Calculated properties

Within rev-vdW-DF2, an adlayer of atomic O on Cu(111) (0.9 nm² cell) (remark: the surface itself rearranges; may be far too high, as forms that rebuild the surface were set aside) is found to have a mean formation energy per adsorbate (12.2 per nm², against O2(g)) of -1.05 eV. an adlayer of Cp on Si-terminated ZrSi2(021) (axes c < a < b) (surface cell area 1.53 nm²) was studied in rev-vdW-DF2 (remark: not checked against measurements; at best metastable in rev-vdW-DF2; a forced packing, past saturation), where its mean formation energy per adsorbate (6.6 per nm², against CH4(g) and H2(g)) equals 6.49 eV. an adlayer of atomic H on Al/Cu-terminated θ-CuAl2(101) (surface cell area 1.41 nm²) was studied in optB88-vdW//rev-vdW-DF2 (remark: not checked against measurements), where its mean formation energy per adsorbate (0.7 per nm², against H2(g)) equals -0.23 eV, its mean formation energy per adsorbate (4.3 per nm², against H2(g)) equals -0.25 eV, its mean formation energy per adsorbate (6.4 per nm², against H2(g)) equals -0.16 eV and its mean formation energy per adsorbate (21.3 per nm², against H2(g)) equals -0.01 eV. an adlayer of tmm on Ru/Si-terminated CsCl-type RuSi(110) (0.97 nm² cell, tmm: trimethylenemethane) was studied in rev-vdW-DF2 (remark: not checked against measurements; the surface itself rearranges; a forced packing, past saturation), where its mean formation energy per adsorbate (6.2 per nm², against CH4(g) and H2(g)) equals 5.65 eV. Within RPBE//rev-vdW-DF2, the SiF adlayer on the Si-terminated NbSi2(10-12) surface (surface cell area 1.53 nm²) (remark: not checked against measurements; the surface itself rearranges) is found to have a mean formation energy per adsorbate (5.9 per nm², against HF(g), SiH4(g) and H2(g)) of -1.24 eV. adsorbed layer of Br atoms on Si-terminated tetragonal WSi2(112) (surface cell area 1.24 nm²) was studied in r2SCAN+rVV10//rev-vdW-DF2 (remark: not checked against measurements; the surface itself rearranges), where its mean formation energy per adsorbate (5.6 per nm², against Br2(g)) equals -1.97 eV, its mean formation energy per adsorbate (6.4 per nm², against Br2(g)) equals -1.89 eV, its mean formation energy per adsorbate (8.0 per nm², against Br2(g)) equals -1.71 eV and its mean formation energy per adsorbate (9.6 per nm², against Br2(g)) equals -1.52 eV. a layer of SiH adsorbed on the scandium/silicon-terminated (010) facet of ScSi (indexed with c < a < b) (surface cell area 1.16 nm²) was studied in optB88-vdW//rev-vdW-DF2 (remark: not checked against measurements; lies above a mixture of thinner and denser layers in rev-vdW-DF2), where its mean formation energy per adsorbate (5.2 per nm², against SiH4(g) and H2(g)) equals -0.38 eV. an adlayer of RuCp on Ru(10-15) (surface cell area 1.69 nm²) was studied in rev-vdW-DF2 (remark: not checked against measurements; a forced packing, past saturation), where its mean formation energy per adsorbate (4.7 per nm², against Ru(s), CH4(g) and H2(g)) equals 5.12 eV. Within RPBE//rev-vdW-DF2, adsorbed layer of P atoms on Al/Co-terminated CoAl(110) (surface cell area 0.91 nm²) (remark: not checked against measurements) is found to have a mean formation energy per adsorbate (15.4 per nm², against PH3(g) and H2(g)) of -0.49 eV and a mean formation energy per adsorbate (17.6 per nm², against PH3(g) and H2(g)) of -0.40 eV. Within RPBE//rev-vdW-DF2, an overlayer of SiH3 on Si-terminated TiSi(210) (b < c < a setting) (surface cell area 0.97 nm²) (remark: not checked against measurements) is found to have a mean formation energy per adsorbate (8.2 per nm², against SiH4(g) and H2(g)) of 0.23 eV. the N(CH3)2 adlayer on the Si-terminated CoSi2(111) surface (surface cell area 1.12 nm²) was studied in rev-vdW-DF2 (remark: not checked against measurements; the surface itself rearranges; at best metastable in rev-vdW-DF2; a forced packing, past saturation), where its mean formation energy per adsorbate (7.2 per nm², against CH4(g), NH3(g) and H2(g)) equals 2.47 eV. CN-covered Rh(111) (surface cell area 1.01 nm²) was studied in RPBE//rev-vdW-DF2, where its mean formation energy per adsorbate (9.9 per nm², against CH4(g), NH3(g) and H2(g)) equals 3.49 eV, its mean formation energy per adsorbate (10.9 per nm², against CH4(g), NH3(g) and H2(g)) equals 3.63 eV, its mean formation energy per adsorbate (12.9 per nm², against CH4(g), NH3(g) and H2(g)) equals 3.91 eV and its mean formation energy per adsorbate (15.9 per nm², against CH4(g), NH3(g) and H2(g)) equals 4.44 eV.